Computed values

According to r²SCAN, the (001) surface of Zr4NbC4 (space group I4/m) (7.0 Å film) has a work function of 3.61 eV.
According to PBEsol, the (10-10) face of hexagonal Ga3CoTi2 (space group P6_3/mmc, #194) (d_slab = 8.7 Å) has a work function of 4.00 eV.
According to r²SCAN, a sheet of MoReS3Se (space group P2/m) (2 layers) has a work function of 4.36 eV.
According to HSE06, the (010) face of monoclinic Au3InSbBi (space group P2_1/m, #11) (d_slab = 6.1 Å) has a work function of 4.42 eV.
At the LDA level, a sheet of Hf3S4Te2 (space group C2/m) (2 layers) shows a work function of 5.24 eV.
At the HSE06 level, the (111) face of cubic Al2Ir6B (space group Fm-3m, #225) (d_slab = 18.1 Å) shows a work function of 5.31 eV.
At the r2SCAN+SOC level, the (010) face of orthorhombic Al5Ru6Ti (space group Cmmm, #65) (d_slab = 12.7 Å) shows a work function of 4.73 eV.
According to HSEsol, the (110) face of tetragonal Zn4Ca5Ge (space group P4/mmm, #123) (d_slab = 10.1 Å) has a work function of 3.18 eV.
At the BEEF-vdW level, Cl on the S site (Cl_S) in a sheet of VCu2S4 (1 in every 16 substituted) shows a work function of 6.17 eV.
At the PBEsol level, the (111) surface of IrPt3 (space group Pm-3m) (13.5 Å film) shows a work function of 5.78 eV.
At the HSE06 level, the (110) face of cubic Mg3Ba (space group Fm-3m, #225) (d_slab = 5.5 Å) shows a work function of 2.53 eV.
At the HSE06 level, a thin (10-10)-oriented layer of AgCa2 (thickness: approx. 7 Å) shows a work function of 2.77 eV.
At the LDA level, the (110) surface of CaMgLa2 (space group P4mm) (13.0 Å film) shows a work function of 2.98 eV.
According to SG4, a sheet of Mo2SeTe3 (space group Pm) (3 layers) (remark: doubtful) has a work function of 4.32 eV.
At the PBEsol level, the (110) face of tetragonal Sc2SbTe (space group P4/mmm, #123) (d_slab = 14.5 Å) shows a work function of 3.67 eV.
According to PBEsol, the (11-20) face of trigonal Pd2HfP2 (space group P-3m1, #164) (d_slab = 5.8 Å) has a work function of 4.71 eV.
At the LDA level, a thin (110)-oriented layer of AlZnCuPd (thickness: approx. 11 Å) shows a work function of 4.79 eV.
According to HISS, the (10-10) face of hexagonal Ga3In2NiY3 (space group P-62m, #189) (d_slab = 18.4 Å) has a work function of 3.66 eV.
According to HSE06, the (001) face of orthorhombic Pd3Ta (space group Pmmn, #59) (d_slab = 4.8 Å) has a work function of 4.95 eV.
According to LDA, the (010) face of orthorhombic W3Ti (space group Immm, #71) (d_slab = 4.4 Å) has a work function of 4.79 eV.
According to PBEsol, the (110) face of monoclinic Nb2Te3 (space group P2_1/m, #11) (d_slab = 9.5 Å) has a work function of 3.65 eV.
According to WC, the (001) face of tetragonal VOF (space group P4_12_12, #92) (d_slab = 9.1 Å) has a work function of 3.83 eV.
At the r²SCAN level, the (100) face of tetragonal PdNbHf (space group P4/nmm, #129) (d_slab = 6.8 Å) shows a work function of 3.51 eV.
According to GAM, the (010) face of monoclinic Pb3S2Se (space group C2/c, #15) (d_slab = 6.3 Å) has a work function of 4.20 eV.